First-principles data

compound, case, method, remark, result
aqueous cleavage of the P-O bond of PO(OH)2-OPO(OH)2 (a cluster model of phosphosilicate glass) by F⁻, "3 further explicit waters, etchant at 1 mol/L, associative path", ωB97M-V/C-PCM//B3LYP-D4, this method missed its lab check, "Gibbs free energy of association of the separated reactants into the reactant complex at 25 °C -46.6 kJ mol⁻¹; relative Gibbs energy of TS1 (P-F bond forming and H transfer, 25 °C, separated reactants taken as zero) 28.6 kJ mol⁻¹; Gibbs free energy change for forming the intermediate adduct from the separated reactants at 25 °C -4.2 kJ mol⁻¹; Gibbs energy change from the separated reactants to transition state 2 (P–O bond scission accompanied by 2 hydrogen transfers) at 25 °C 1.9 kJ mol⁻¹; Gibbs free energy of the product complex relative to the separated reactants at 25 °C -84.9 kJ mol⁻¹"
gas-phase dissociative ionization e⁻ + SbH2(OMe) → SbH2 + OCH3⁺ (rearranged) + 2 e⁻, -, CCSD(T)//ωB97X-D3(BJ), not checked against measurements, minimum energy thermochemically required for the reaction at 0 K 9.93 eV